According to r²SCAN+rVV10 shifted to the HSE06 gap, C6H14ClEuN10O7 (P-1) has a calculated absorption threshold measured from the band-gap energy of 0.00 eV, a direct absorption onset at α = 10 μm⁻¹ of 2.19 eV, a coefficient of direct absorption for 589 nm light of 0.00 per μm and a theoretical maximum power conversion efficiency of a 0.5 μm thick solar cell from direct absorption of 13.2 %.
According to r²SCAN+rVV10, NiO2Rb3 (P42/mnm) has an absolute difference between majority- and minority-spin VBM energies of 0.49 eV and a CBM offset between the two spin channels of 0.47 eV.
According to r2SCAN, BaPtIn2Ge (I4mm) has a shear modulus G of 30.1 GPa, an elastic modulus (E) of 78.4 GPa, a Poisson's coefficient ν of 0.30, a theoretical density of 8.43 g/cm³, a bulk modulus of 65.5 GPa and an A^U of 0.10.
At the r2SCAN level, Al4AuBa3 (Pmmn) shows a reflectivity for light of wavelength 450 nm of 48 %, a reflectivity for light of wavelength 550 nm of 49 %, a reflectivity for light of wavelength 633 nm of 51 % and a reflectivity for light of wavelength 650 nm of 51 %.